First-principles data

HfPtS4 in P2/m by PBE+D3(BJ) (remark: doubtful: the cell's symmetry or starting geometry may have kept it from a lower structure) => ⟨dNN⟩ 2.446 Å
B2 MgSc in Pm-3m, (110) surface, 5.0 Å film by PBEsol => ⟨dNN⟩ 3.015 Å, slab thickness between the outermost nuclei 3.221 Å, minimum interatomic distance 3.013 Å
(010) TiIrSi2 surface in P21/m, 4.0-Å-thick slab by PBEsol => ⟨dNN⟩ 2.490 Å, slab thickness between the outermost nuclei 2.622 Å, minimum interatomic distance 2.440 Å
(110) AgCuZn2 surface in P4/mmm, 6.4-Å-thick slab by PBE => ⟨dNN⟩ 2.603 Å, slab thickness between the outermost nuclei 4.384 Å, minimum interatomic distance 2.517 Å